DFT results

Crystal; Space group; System; Theory; Remark; Result
TiPtAl2; P4/mmm, no. 123; fixed TiCuAl2 cell; WC; -; "average DOS within approximately ±0.2 eV of the Fermi level 0.502 states/eV per atom; ⟨vF⟩ 4.743 10⁵ m/s"
Mo2SiGe; Amm2, no. 38; -; PBEsol+SOC; -; average DOS within approximately ±0.2 eV of the Fermi level 0.581 states/eV per atom
La2Al3Si; Pmm2, no. 25; -; PBEsol; doubtful; average DOS within approximately ±0.2 eV of the Fermi level 0.396 states/eV per atom
Ti2Ge; P63/mmc, no. 194; fixed Ti2Sn cell; PBEsol; -; "average DOS within approximately ±0.2 eV of the Fermi level 0.682 states/eV per atom; highest spin moment of any atom 0.000 μ_B"
AgIrCuAl3; P2/m, no. 10; fixed RuIrCuAl3 cell; PBEsol; -; "average DOS within approximately ±0.2 eV of the Fermi level 0.349 states/eV per atom; directionally averaged bare plasma frequency 6.145 eV; product of resistivity and electron mean free path, averaged over directions 11.39 10⁻¹⁶ Ω m²"
NbCoNiAl; F-43m, no. 216; at 6 GPa; PBEsol; -; "average DOS within approximately ±0.2 eV of the Fermi level 1.012 states/eV per atom; ⟨vF⟩ 2.089 10⁵ m/s; spin polarization ratio near the Fermi energy -18.36 %; highest spin moment of any atom 0.424 μ_B"
CrB-type yttrium monosilicide; -; -1.5% (100) biaxial strain; PBEsol+SOC; -; "average DOS within approximately ±0.2 eV of the Fermi level 0.522 states/eV per atom; ⟨vF⟩ 4.373 10⁵ m/s"
Sc3HfAl2C2; P3m1, no. 156; -; HSE06; -; average DOS within approximately ±0.2 eV of the Fermi level 0.362 states/eV per atom